When the reaction 1/2 N2(g) → N(surface) on copper (111) surface, bare before adsorption, with 13.7 × 10¹⁴ N atoms/cm² adsorbed (surface unit cell of 0.66 nm²) is calculated with r2SCAN+rVV10 (remark: this method missed its lab check; a rebuilt layer, which a real surface needn't reach), the average ΔE of reaction over the coverage range from zero to the present coverage is 0.97 eV and the interval-averaged reaction energy (coverage from 9.1/nm² to the current coverage) is 1.26 eV.
When IrSi growth on Si-terminated IrSi(011) (unit cell with b < a < c) by thermal ALD with IrCl(CO)<sub>3</sub>, SiHCl<sub>3</sub> and H<sub>2</sub> dosed in that order (doses: 10 Pa for 2 s then 100 Pa for 10 s then 100 Pa for 10 s, with 5 s purges) is calculated with a mean-field microkinetic model on r2SCAN+rVV10//rev-vdW-DF2 (worse than guessing on published processes) (remark: this model missed its lab check; growth from the precursor alone may be false; the model has no sink for the precursor's carbon, so any that stays limits growth; some by-products' volatility is assumed; self-limited growth, off the film's composition; the amount may depend on the film's assumed reach), the net Ir atom uptake per ALD cycle at 300 °C is 11 atoms/nm² and the net Si atom uptake per ALD cycle at 300 °C is 1.8 atoms/nm².
When an extra Li atom in amorphous Ti42C17N41 (relaxed from the largest voids, mean over sites) is calculated with PBEsol on r2SCAN geometries (remark: the same calculation in r2SCAN missed its lab check; a learned potential made the glass; other atoms move most in some hops; single hops understate the barrier to diffusion), the lowest single-hop migration barrier is 0.56 eV and the solution energy at the transition state of the lowest-barrier hop (bulk Li reference) is -0.70 eV.
We ran ωB97M-V//ωB97X-D3(BJ) on gaseous MoEt⁻ (quintet, anion of: ethylmolybdenum) and found that its relative electronic energy of the septet state (quintet = 0) is 0.42 eV.
We ran r2SCAN-D4//ωB97X-D3(BJ) on the ionizing collision of an electron with a free MoHCl<sub>2</sub> molecule producing MoCl<sub>2</sub> + H⁺ + 2e (remark: not checked against measurements) and found that its thermodynamic threshold energy at 0 K is 16.10 eV.
When perovskite-type BaTiO<sub>3</sub> in which zirconium replaces 7 of the titanium atoms in 8 formula units (one SQS supercell relaxed to zero stress, P1 symmetry, pseudocubic a ≤ b ≤ c) is calculated with r2SCAN+rVV10 (remark: not checked against measurements; functionals disagree on whether it's polar; its symmetry isn't settled; includes local shifts around the defects), the average Ti polar off-centering along a is 0.040 Å, the mean Ti polar displacement along the b axis is 0.039 Å and the mean polar off-centring of titanium along the c axis is 0.040 Å.
We ran r2SCAN+rVV10 on t-phase HfO<sub>2</sub> (P42/nmc) with 12.5% Gd (cation-site basis) and 3.12% compensating O vacancies (O-site basis) (lattice-matched to the polar phase's (111) plane under +2% biaxial strain, own minimum-energy orientation, cation disorder from a single Hf<sub>28</sub>Gd<sub>4</sub>O<sub>62</sub> SQS) (remark: the tetragonal cell is distorted, and is tetragonal only on average) and found that its average Born effective charge of Gd is 4.01 e, its average Born effective charge of Hf is 5.17 e and its average Born effective charge of O is -2.59 e.
We ran ωB97X-D3(BJ) on gaseous PtCl3 (name: platinum trichloride) and found that its shortest central atom–ligand distance d(Pt–Cl) is 2.193 Å, its center-to-ligand d<sub>max</sub>(Pt–Cl) is 2.208 Å, its smallest Cl–Pt–Cl valence angle is 94 degrees and its widest angle at platinum between two Pt–Cl bonds is 171 degrees.
When an H atom (neighbours Ga at 1.65 Å (which has 3 O), In at 1.84 Å (5 O); nearest O at 2.53 and 2.54 Å) at an O vacancy holding one H (charge +1; as H on metal; the missing O was bonded to 1 In and 2 Ga; nearest metals Ga at 1.8 Å, In at 1.9 Å, Ga at 2.2 Å, Ga at 3.6 Å and Ga at 3.7 Å) in In-Ga-Zn oxide (amorphous, 1:2:1 metal atomic ratio) is calculated with HSE06 on r2SCAN geometries (remark: such values missed their lab check, which had only other elements; a learned potential made the glass; includes a lasting rearrangement of the glass), the C_Q(²H) is 0.092 MHz and the asymmetry parameter of the nuclear quadrupole interaction is 0.27.
We ran ωB97M-V/SMD//B3LYP-D4 with 12 explicit outer waters on the aqueous [Ta(CH<sub>3</sub>O<sub>3</sub>S)(OH)<sub>4</sub>(H<sub>2</sub>O)] complex (octahedral, singlet, ligand bound by 1 sulfuryl O; ligand, in any protonation state: methanesulfonate) and found that its total IAO charge on the outer water molecules is 0.24 e.
When a surface W atom (bonded to 10 W, and to Ti of the adsorbate; 0.1 Å below the adsorbate-free surface's top heavy atom; W-W 2.66 to 3.27 Å, W-adsorbate Ti 2.55 Å) beside the adsorbed product of the step Ti(NMe2)4 → Ti(NMe2)3* + NMe2* on clean (110) surface of tungsten (areal coverage of 0.88 per square nanometer) is calculated with r2SCAN on r2SCAN+rVV10 geometries (remark: the product may have lower forms), the ground-state Bader charge of W is -0.31 e and the Bader charge of W with the core hole (hole charge included) is -0.92 e.
We ran PBEsol on HSE06 geometries on Cu<sub>Si</sub> in α-quartz O<sub>2</sub>Si (charge +1, spin 2, about C2 symmetry, nucleus: O with 2 Si at 1.61 to 1.62 Å, 4.01 Å from the atom with the most spin, mean of 2 alike) (remark: a lower, rearranged state exists) and found that its isotropic ¹⁷O hyperfine constant A<sub>iso</sub> is -0.04 MHz, its anisotropic ¹⁷O hyperfine coupling constant b (A∥ = a + 2b) is -1.59 MHz, its C<sub>Q</sub>(¹⁷O) is -4.88 MHz and its net spin within the atom's Voronoi cell is 0.043 electrons.
We ran transition-state theory with Eckart tunneling on PBE0-D3(BJ)//ωB97X-D3(BJ) on the gas-phase reaction MoCl5 + Si(OCH3)(OSiH3)3 → Mo(CH3O)Cl4 + SiCl(OSiH3)3 (second reactant: a molecular model of a methoxy group; surface modeled: silica) (remark: not checked against measurements) and found that its log₁₀ of the rate coefficient in cm³ molecule⁻¹ s⁻¹ at 100 °C in the high-pressure limit is -23.2, its log₁₀ of the rate coefficient in cm³ molecule⁻¹ s⁻¹ at 200 °C in the high-pressure limit is -22.0, its log₁₀ of the rate coefficient in cm³ molecule⁻¹ s⁻¹ at 300 °C in the high-pressure limit is -21.2 and its log₁₀ of the rate coefficient in cm³ molecule⁻¹ s⁻¹ at 400 °C in the high-pressure limit is -20.6.
We ran ωB97M-V/C-PCM//B3LYP-D4 on aqueous Si-N bond scission in Si(OH)F<sub>2</sub>-NHSiH<sub>3</sub> (a cluster representing silicon nitride) by HF in the presence of H<sub>3</sub>O⁺ (3 more waters included explicitly, 1 mol dm⁻³ etchant with its components already associated, proceeds associatively) (remark: this method missed its lab check; no saddle was found, so a constrained structure stands in for it) and found that its Gibbs free energy change from the isolated reactants to transition state 3 (silicon–nitrogen bond scission) at 25 °C is 3.6 kJ/mol.
We ran RPBE-D3//r2SCAN+rVV10 on SiMe3(NHSiMe3) adsorbed on bare Si(100), with buckled dimers (p(2×2)) (non-dissociative adsorption, θ = 0.85 nm⁻²) (remark: the same calculation in r2SCAN+rVV10 missed its lab check; at best metastable, as a reacted form is lower in r2SCAN+rVV10) and found that its binding energy to the surface (negative if bound) is -0.81 eV.
We ran RPBE ΔSCF on r2SCAN+rVV10 geometries on a surface Co atom (bonded to H and 9 Co, and to 2 B of the adsorbate; level with the adsorbate-free surface's top heavy atom) beside reacted B2H6 (split into B2H5 (on Co) and H (on Co)) on clean (0001) surface of cobalt (areal coverage of 1.19 per square nanometer) (remark: its lab check passed, but had no case like this; its calibration, in a metal, may not carry over; other products may be lower; about the mean of a spin-split line) and found that its Co 2p3/2 core-level binding energy relative to E<sub>F</sub> (calibrated against one experimental peak) is 778.38 eV.